Calculated properties

orthorhombic Y4InN5 (Immm), (010) face, 9.7 Å thick
functional: PET-OMat-S (machine-learned potential)
surface energy: 0.89 J/m²

VCrH (Cm), (010) surface, 4.3 Å film
functional: MACE-MPA-0 (machine-learned potential)
surface energy: 2.74 J/m²

trigonal Ce2ZrO6 (P-3m1), (10-10) face, 6.6 Å thick
functional: PBEsol
remark: doubtful: it includes the strain energy of another functional's geometry
surface energy: 1.34 J/m²

trigonal Ti2CrN3 (P-3m1), (10-10) face, 7.7 Å thick
functional: LDA
remark: doubtful: it includes the strain energy of another functional's geometry
surface energy: 3.15 J/m²

CuPt-ordered InAs0.5Sb0.5, (11-20) face, 11.1 Å thick
functional: PBEsol
surface energy: 0.45 J/m²

C54 titanium digermanide (Fddd), (010) face, 10.7 Å thick
functional: r2SCAN
surface energy: 1.33 J/m²

WGeSi (I4mm), (100) surface, 4.9 Å film
functional: PBE
remark: doubtful: it includes the strain energy of another functional's geometry
surface energy: 2.10 J/m²

hexagonal NbW2CN2 (P-6m2), (11-20) face, 8.7 Å thick
functional: PBE
remark: doubtful: it includes the strain energy of another functional's geometry
surface energy: 2.91 J/m²

tetragonal diiron silicide (I4/mmm), (001) face, 4.4 Å thick
functional: PBEsol
surface energy: 3.14 J/m²

trigonal AlBN2 (P3m1), (11-20) face, 8.6 Å thick
functional: PBE
remark: doubtful: it includes the strain energy of another functional's geometry
surface energy: 0.93 J/m²

Ti (Fm-3m), (110) surface, 12.9 Å film
functional: PBE
remark: doubtful: it includes the strain energy of another functional's geometry
surface energy: 1.86 J/m²
experiment: Ti (phase not stated): mean surface energy = 1.7 J/m² (high temperature, printed temperature unit doubtful)

rock-salt indium mononitride, (110) face, 6.6 Å thick
functional: r2SCAN
surface energy: 1.75 J/m²